Formula, Space group, Method, Lightness (L*), a* value, Colour coordinate b*, "CIE 1976 a,b chroma"
cubic VCr4Al, "F-43m, cubic", r2SCAN, 85, -2, 2, 3
orthorhombic CaIrB, "Cmce, orthorhombic", r2SCAN, 74, -1, -1, 1
Mg8IrPt2, C2/m, r2SCAN, 83, 4, 5, 6
cubic MgIrPdZn, "F-43m, cubic", r2SCAN, 81, 1, 2, 2